Simulation summary

Formula & Symmetry & System & Functional & Result \\
\hline
baddeleyite-type HfO$_2$ & - & zirconium at the hafnium position paired with nitrogen at the oxygen position, charge +2, spin 1/2, on the O site with 3 Hf at a mean 2.08 Å, about C1 symmetry, nucleus: Hf with 7 O at 2.06 to 2.28 Å, 3.09 Å from the atom with the most spin & hybrid DFT (HSE06) & N↑ − N↓ in the atom's Voronoi cell 0.005 electrons; N$_p$↑ − N$_p$↓ in the atom's PAW sphere 0.001 electrons; atomic d spin population ρ$_d$ (PAW sphere) 0.004 electrons \\
4H-SiC & P6$_3$mc & fluorine interstitial defect paired with chlorine at the carbon position, 4H polytype, charge +1, spin 1/2, on the hexagonal site of C, about C1 symmetry, nucleus: Si with 4 C at 1.87 to 1.91 Å, 3.13 Å from the atom with the most spin & PBEsol on HSE06 geometries & N↑ − N↓ in the atom's Voronoi cell 0.019 electrons \\